Fe2Ta2Te5Se in Pm, #6; r2SCAN meta-GGA (remark: doubtful: it includes the strain energy of another functional's geometry); formation energy per atom -0.35 eV per atom
Sr2Cu in Pnnm, #58; MS-PBEl; formation energy per atom 0.04 eV per atom
RuIr2Ag in P3m1, #156; r2SCAN meta-GGA; formation energy per atom 0.24 eV per atom
W3VSi4 in Pmmm; r2SCAN meta-GGA; formation energy per atom 0.09 eV per atom
Ca4BiSeSI in I-4m2, #119; PET-OMAD-S (machine-learned potential); formation energy per atom -1.57 eV per atom
Ba2AgO2Cl in R-3m, #166; GGA-PBEsol; formation energy per atom -2.11 eV per atom
Sr6Al4As5P3 in P1; DFT-LDA (remark: doubtful: it includes the strain energy of another functional's geometry); formation energy per atom -1.01 eV per atom
Sn4S6TeSe in P1, #1; r²SCAN+D3(BJ); formation energy per atom -0.50 eV per atom
Ca2AuP in Fm-3m, #225; PET-MAD-S 1.6 (machine-learned potential); formation energy per atom -1.02 eV per atom
YLuPAsO8 in I-4m2, #119; r²SCAN+D3(BJ); formation energy per atom -2.98 eV per atom
V4CoAg in P4/mmm, #123; WC (remark: doubtful: it includes the strain energy of another functional's geometry); formation energy per atom 0.07 eV per atom
ScAgTe2 in P-421m, #113; SCAN (remark: doubtful: it includes the strain energy of another functional's geometry); formation energy per atom -0.88 eV per atom
Ga3Bi3Te4Se2 in P-1, #2; r2SCAN meta-GGA; formation energy per atom -0.24 eV per atom
SrRuNi in Imma, #74; SevenNet-0 (machine-learned potential); formation energy per atom 0.14 eV per atom
BaRh2Ge2 in I4/mmm, #139; HSE06 hybrid DFT (remark: doubtful: it includes the strain energy of another functional's geometry); formation energy per atom -0.90 eV per atom
Sc4ZrRh in P4/mmm; AM05 (remark: doubtful: it includes the strain energy of another functional's geometry); formation energy per atom -0.28 eV per atom
GaAl4As4Sb in I-4m2, #119; PET-MAD-S 1.6 (machine-learned potential); formation energy per atom -0.49 eV per atom
RhNiSi4 in R-3m, #166; GGA-PBEsol; formation energy per atom -0.52 eV per atom
TiNbTaN3 in Cm, #8; r2SCAN meta-GGA; formation energy per atom -1.41 eV per atom
Cd3Zn2SSe4 in R3m, #160; vdW-DF3-opt1; formation energy per atom -0.61 eV per atom
Hg2GaAl in C2/m, #12; GGA-PBEsol; formation energy per atom 0.04 eV per atom
CO2 in Cc; GGA-PBEsol; formation energy per atom -0.95 eV per atom
antipolar orthorhombic ZrO2; N12 (remark: doubtful: it includes the strain energy of another functional's geometry); formation energy per atom -3.41 eV per atom; vs measured: ZrO2 (monoclinic, P21/c): formation enthalpy -3.8023 eV/atom (298 K)
V2B in I4/mcm, #140; rMS-RPBEl; formation energy per atom -0.58 eV per atom